Simulation summary

FeMn₂B₂ [P4/mbm, no. 127], (100) surface plane, half a plane of Fe termination above B | r²SCAN | vertical relaxation of surface iron (negative towards the centre of the slab): -0.04 angstrom
tetragonal PbTiO3 [P4mm], N on O's site, site 2c at 0.5 0 0.35 | r2SCAN with HSE06 band edges | photoluminescence linewidth at 300 K for recombination of a conduction-band electron with the defect in charge state 0: 0.61 eV
MgCaBaSbP [Cmc2₁, no. 36], Al on the Mg site | r2SCAN+rVV10 with HSE06 band edges | ε(+1/0) − Ev: 1.28 eV | Ec − ε(+1/0): 0.02 eV
wurtzite-stannite MgCu₂SiSe₄, neutral Cu vacancy, Cu-rich | r²SCAN | unrelaxed formation energy E_f: 0.39 eV
HgBaSe₂ [Pmc2₁, no. 26], Se vacancy, site 2a at 0 0.23 0.62 | r2SCAN+rVV10 with HSE06 band edges (remark: further charges may be stable) | ε(+2/0) − Ev: 1.01 eV | Ec − ε(+2/0): 0.56 eV | ε(0/-2) − Ev: 1.12 eV | Ec − ε(0/-2): 0.45 eV
Mg4Se3S [Pmn21], Er on Mg's site, site 4b at 0.24 0.67 0.0 | r2SCAN+rVV10 with HSE06 band edges (remark: further charges may be stable) | E_ZPL (hole capture, initial charge 0): 3.45 eV | E_rel (h⁺ capture at q = 0): 0.94 eV | mean energy of the phonons coupled to hole capture by a centre of charge 0: 25 meV | HR factor S, lower limit (h⁺ capture, charge state 0): 36.9 | classical NMP hole-capture barrier (initial charge state 0): 1.68 eV | peak emission energy Eem for hole capture at charge 0 (if radiative): 2.51 eV
CuPdOSe [P4/nmm], (110) surface, ending in half a plane of Pd over CuOSe | r²SCAN | work function φ: 4.80 eV
ZnBa₃O₄ [R3̄c, no. 167], (101̄1) surface plane, half a plane of BaZnO termination above Ba | r²SCAN | vertical relaxation of surface zinc (negative towards the centre of the slab): 0.43 angstrom | vertical relaxation of surface oxygen (negative towards the centre of the slab): -0.06 angstrom | vertical relaxation of surface barium (negative towards the centre of the slab): 0.03 angstrom